DFT results

r²SCAN+rVV10 predicts that BaAl2Te4 (space group Cccm) has a formation energy from the elements of -1.06 eV per atom.